Calculated properties

| Compound | Space group | Functional | Wavenumber of the lowest-lying optical phonon at the Brillouin zone centre (negative if imaginary) [cm⁻¹] |
|---|---|---|---|
| Zr5Al2C3 | R-3m | DFT-PBEsol | 61.02 |